According to GGA-PBEsol, ordered Mg0.75Hg0.25Te (space group Pm) (remark: without LO-TO splitting) has a highest phonon wavenumber at q = 0 (without LO–TO splitting) of 264 cm-1.